DFT results

PBEsol+DMFT gives a neutral Al-on-Mn antisite (next to 4 Fe and 4 Mn) in Mn2FeAl (space group F-43m) (32-atom cell) a largest lasting moment of a d shell in the paramagnet of 3.193 μB and a largest instantaneous moment of a d shell of 3.446 μB.